Task: estimate the r²SCAN result for Au1 Ba8 In2 (C2/m).
Answer: number of 5p electrons per barium atom in filled states 6.0, DOS-weighted average of E − EF over occupied Ba 5p states -14.50 eV, number of 5d electrons per gold atom in filled states 9.8, DOS-weighted average of E − EF over occupied Au 5d states -4.33 eV, number of 5s electrons per indium atom in filled states 1.7 and DOS-weighted average of E − EF over occupied In 5s states -4.88 eV

Q: What does r²SCAN+rVV10 give for C30H44N2O4 (P-1)?
A: The number of 2p electrons per nitrogen atom in filled states is 3.3 and the occupied N 2p band centre relative to the VBM is -4.76 eV.

Q: What does r²SCAN give for Ag5 Ba1 (P6/mmm)?
A: The number of 5p electrons per barium atom in filled states is 6.0, the DOS-weighted average of E − EF over occupied Ba 5p states is -14.15 eV, the number of 4d electrons per silver atom in filled states is 9.9 and the DOS-weighted average of E − EF over occupied Ag 4d states is -4.89 eV.

Q: What does r²SCAN+rVV10 give for C17H15IO2S (P-1)?
A: The number of 3p electrons per sulfur atom in filled states is 2.7, the occupied S 3p band centre relative to the VBM is -5.34 eV, the number of 5p electrons per iodine atom in filled states is 4.9 and the occupied I 5p band centre relative to the VBM is -1.77 eV.